First-principles data

monoclinic ordered Sr0.5Ca0.5O2 (No. 12), (010) slab, thickness t = 9.5 Å
functional: DFT-HSE06
surface energy: 0.62 J/m²

perovskite YGaO3 (No. 62), (001) slab, thickness t = 10.5 Å
functional: PET-OMAD-S (machine-learned potential)
surface energy: 1.42 J/m²

tetragonal La3W2N6 (No. 139), (101) slab, thickness t = 7.8 Å
functional: rev-vdW-DF2
remark: doubtful: it includes the strain energy of another functional's geometry
surface energy: 1.53 J/m²

cubic NiCd3 (No. 221), (111) slab, thickness t = 7.1 Å
functional: DFT-r2SCAN
surface energy: 0.66 J/m²

orthorhombic Sc3ZnN (No. 63), (110) slab, thickness t = 12.5 Å
functional: DFT-PBEsol
surface energy: 1.54 J/m²

monoclinic Sc3SiTe2 (No. 12), (010) slab, thickness t = 18.0 Å
functional: DFT-r2SCAN
surface energy: 1.41 J/m²

orthorhombic Ni5Si (No. 65), (010) slab, thickness t = 20.4 Å
functional: DFT-PBEsol
surface energy: 2.64 J/m²

monoclinic Mn2Pd6Ag (No. 12), (001) slab, thickness t = 7.8 Å
functional: HSE03
remark: not the ground state; doubtful: it includes the strain energy of another functional's geometry
surface energy: 1.65 J/m²

cubic MnRuIrGe (No. 216), (110) slab, thickness t = 6.3 Å
functional: r2SCAN+rVV10
surface energy: 2.20 J/m²

rhombohedral Sc2PBi (No. 166), (11-20) slab, thickness t = 3.8 Å
functional: PET-OMAD-S (machine-learned potential)
surface energy: 1.00 J/m²

TlZnCl3 (C2/m), (001) surface, 14.6 Å film
functional: DFT-PBEsol
surface energy: 0.05 J/m²

triclinic ordered TiTa0.5Nb1.5 (No. 2), (001) slab, thickness t = 13.8 Å
functional: DFT-HSE06
remark: doubtful: it includes the strain energy of another functional's geometry
surface energy: 2.31 J/m²

orthorhombic TiPdSi (No. 62), (110) slab, thickness t = 6.4 Å
functional: PET-OMAD-S (machine-learned potential)
surface energy: 2.25 J/m²

orthorhombic ScNiCu (No. 63), (100) slab, thickness t = 3.9 Å
functional: DFT (LDA)
remark: doubtful: it includes the strain energy of another functional's geometry
surface energy: 2.15 J/m²

triclinic Ag7Cu2 (No. 2), (100) slab, thickness t = 19.2 Å
functional: DFT-r2SCAN
remark: doubtful: a label or description may not fit the structure that was computed
surface energy: 1.18 J/m²

tetragonal Cu2ZrF8 (No. 97), (101) slab, thickness t = 14.1 Å
functional: DFT-r2SCAN
surface energy: 0.52 J/m²

cubic Ti2RuRh (No. 225), (110) slab, thickness t = 8.6 Å
functional: vdW-DF3-opt1
remark: doubtful: it includes the strain energy of another functional's geometry
surface energy: 2.30 J/m²

rhombohedral RuRh4 (No. 166), (10-11) slab, thickness t = 9.2 Å
functional: DFT-PBEsol
surface energy: 2.94 J/m²

cubic Cs2AgGaCl6 (No. 225), (110) slab, thickness t = 14.3 Å
functional: r2SCAN+SOC
remark: doubtful: it includes the strain energy of another functional's geometry
surface energy: 0.22 J/m²

orthorhombic Sc3Se (No. 63), (001) slab, thickness t = 16.9 Å
functional: MACE-MPA-0 (machine-learned potential)
surface energy: 1.40 J/m²

tetragonal YZrBi (No. 129), (100) slab, thickness t = 10.8 Å
functional: MACE-MPA-0 (machine-learned potential)
surface energy: 1.06 J/m²

CoNi2Al4 (R-3m), (0001) surface, 12.9 Å film
functional: SCAN+rVV10
remark: doubtful: it includes the strain energy of another functional's geometry
surface energy: 1.95 J/m²

monoclinic Sr2Sc2O5 (No. 12), (010) slab, thickness t = 6.2 Å
functional: r2SCAN+rVV10
surface energy: 1.20 J/m²

trigonal LaCuS2 (No. 156), (11-20) slab, thickness t = 10.1 Å
functional: HSE12
remark: doubtful: it includes the strain energy of another functional's geometry
surface energy: 0.52 J/m²

monoclinic Ti2Se3 (No. 11), (010) slab, thickness t = 5.3 Å
functional: GAM
remark: doubtful: it includes the strain energy of another functional's geometry
surface energy: 0.39 J/m²

SrAu2SnSe4 (I222), (010) surface, 7.9 Å film
functional: DFT-PBEsol
surface energy: 0.29 J/m²

tetragonal TaNi4P2 (No. 136), (001) slab, thickness t = 5.2 Å
functional: DFT-r2SCAN
surface energy: 2.14 J/m²

TaNbSi (Fmmm), (110) surface, 4.4 Å film
functional: DFT-PBEsol
surface energy: 2.50 J/m²

tetragonal CaZr4Zn5 (No. 123), (101) slab, thickness t = 9.9 Å
functional: DFT-r2SCAN
surface energy: 1.71 J/m²

orthorhombic Cu2GeSeTe2 (No. 44), (100) slab, thickness t = 6.4 Å
functional: PET-OMat-S (machine-learned potential)
surface energy: 0.30 J/m²

tetragonal Ti4MoIr3 (No. 139), (100) slab, thickness t = 8.8 Å
functional: PET-OMAD-S (machine-learned potential)
surface energy: 2.39 J/m²

rhombohedral Ca4PdAu2Ag (No. 166), (11-20) slab, thickness t = 5.0 Å
functional: DFT-r2SCAN
surface energy: 0.63 J/m²